Calculated properties

Calculations on one Y atom on free-standing monolayer 1H-MoS2 with two neighbouring S vacancies in the upper face with HSE06+rVV10 on r2SCAN+rVV10 geometries (remark: the same calculation in r2SCAN+rVV10 missed its lab check; the top is a crossing of two electronic states) yield an energy relative to the free atom (at the transition state for passing through) of -1.58 eV and an energy relative to an adatom on the pristine sheet (at the transition state for passing through) of 1.01 eV.
With RPBE on r2SCAN+rVV10 geometries, we obtain for Fe adatom on freestanding O-doped divacancy graphene with 4 O atoms substituted at the vacancy edge (remark: the same calculation in r2SCAN+rVV10 missed its lab check; a lower path may be missing) an energy relative to the free atom (at the transition state for passing through) of 0.20 eV and an energy relative to an adatom on the pristine sheet (at the transition state for passing through) of 0.18 eV.
With r2SCAN+rVV10, we obtain for Ti single atom on defective free-standing 1H-MoS2 monolayer with a seven-atom vacancy (1 Mo + its 6 S neighbours) (remark: this method missed its lab check; the top is a crossing of two electronic states; the empty opening is metastable) an energy relative to the free atom (at the transition state for passing through) of -6.64 eV, an energy relative to bulk Ti (at the transition state for passing through) of -1.77 eV and an energy relative to an adatom on the pristine sheet (at the transition state for passing through) of -4.20 eV.
With rev-vdW-DF2 on r2SCAN+rVV10 geometries, we obtain for one Sc atom on free-standing monolayer h-BN with a single N vacancy (remark: the same calculation in r2SCAN+rVV10 missed its lab check) an energy relative to the free atom (at the transition state for passing through) of 0.45 eV and an energy relative to an adatom on the pristine sheet (at the transition state for passing through) of 0.99 eV.
Calculations on single Cd adatom on a free-standing pristine 1T-HfSe2 monolayer with HSE06+rVV10 on r2SCAN+rVV10 geometries (remark: the same calculation in r2SCAN+rVV10 missed its lab check; may not be converged) yield an energy relative to the free atom (at the transition state for passing through) of 3.66 eV.
With rev-vdW-DF2 on r2SCAN+rVV10 geometries, we obtain for single Ti atom on freestanding 1T-PtSe2 monolayer with one Se vacancy in the top Se layer (remark: the same calculation in r2SCAN+rVV10 missed its lab check) an energy relative to the free atom (at the transition state for passing through) of -3.60 eV.
With r2SCAN+rVV10, we obtain for single Ru atom on freestanding 1T-TiS2 monolayer with one S vacancy in the top S layer (remark: this method missed its lab check) an energy relative to the free atom (at the transition state for passing through) of -3.31 eV, an energy relative to bulk Ru (at the transition state for passing through) of 3.36 eV and an energy relative to an adatom on the pristine sheet (at the transition state for passing through) of 1.64 eV.
With r2SCAN+rVV10, we obtain for one Hf atom on a free-standing 1H-WS2 sheet with an O impurity on one S site of the upper surface (remark: this method missed its lab check) an energy relative to the free atom (at the transition state for passing through) of -0.14 eV, an energy relative to bulk Hf (at the transition state for passing through) of 6.54 eV and an energy relative to an adatom on the pristine sheet (at the transition state for passing through) of 2.03 eV.
With r2SCAN+rVV10, we obtain for Ca adatom on a free-standing 1H-MoS2 monolayer with two neighbouring V_S2 column vacancies, top and bottom S missing in each (remark: this method missed its lab check) an energy relative to the free atom (at the transition state for passing through) of -0.64 eV, an energy relative to bulk Ca (at the transition state for passing through) of 1.59 eV and an energy relative to an adatom on the pristine sheet (at the transition state for passing through) of 1.12 eV.
Calculations on the system of one O atom and an unsupported graphene layer with one vacant C site with HSE06-D3(BJ) on r2SCAN+rVV10 geometries (remark: r2SCAN+rVV10 missed the one such barrier measured; the top is no saddle, but the path's highest minimum; partly strain, at r2SCAN+rVV10's lattice constant) yield an energy relative to the free atom (at the transition state for passing through) of -7.73 eV, an energy relative to ½ O2 (at the transition state for passing through) of -5.05 eV and an energy relative to an adatom on the pristine sheet (at the transition state for passing through) of -6.13 eV.
With r2SCAN+rVV10, we obtain for a free-standing graphene sheet with one Si atom on it and a V6 pore (one missing hexagon) whose 6 edge atoms are replaced by N (remark: not checked against measurements; roughly relaxed, and needn't be a minimum or a saddle) an energy relative to the free atom (held at the neck of the widest channel) of -3.66 eV.
Calculations on Mn single atom on suspended monolayer h-BN with a single V_N defect with r2SCAN+rVV10 (remark: this method missed its lab check; the top is a crossing of two electronic states) yield an energy relative to the free atom (at the transition state for passing through) of 0.37 eV, an energy relative to bulk Mn (at the transition state for passing through) of 3.83 eV and an energy relative to an adatom on the pristine sheet (at the transition state for passing through) of 0.54 eV.
Calculations on one Mg atom on free-standing monolayer 1H-WSe2 with one Se vacancy in the upper face with rev-vdW-DF2 on r2SCAN+rVV10 geometries (remark: the same calculation in r2SCAN+rVV10 missed its lab check; the top is a crossing of two electronic states) yield an energy relative to the free atom (at the transition state for passing through) of 3.54 eV and an energy relative to an adatom on the pristine sheet (at the transition state for passing through) of 3.79 eV.
With rev-vdW-DF2 on r2SCAN+rVV10 geometries, we obtain for one Br atom on free-standing monolayer h-BN with a four-atom hole (one N and its three neighbours) whose 6 rim atoms are replaced by O (remark: r2SCAN+rVV10 missed the one such barrier measured; partly strain, at r2SCAN+rVV10's lattice constant) an energy relative to the free atom (at the transition state for passing through) of 1.33 eV, an energy relative to ½ Br2 (at the transition state for passing through) of 2.57 eV and an energy relative to an adatom on the pristine sheet (at the transition state for passing through) of 1.92 eV.
Calculations on one Ir atom on suspended single-layer 1H-WS2 with a pair of neighbouring V_S in the upper face with r2SCAN+rVV10 (remark: this method missed its lab check; the highest hop lies on one face, not in the crossing) yield an energy relative to the free atom (at the transition state for passing through) of -1.71 eV, an energy relative to bulk Ir (at the transition state for passing through) of 5.87 eV and an energy relative to an adatom on the pristine sheet (at the transition state for passing through) of 1.10 eV.
With r2SCAN+rVV10, we obtain for one Re atom on free-standing graphene with a single C vacancy whose 3 rim atoms are replaced by N (remark: this method missed its lab check; a second code binds it more weakly) an energy relative to the free atom (at the transition state for passing through) of -2.07 eV.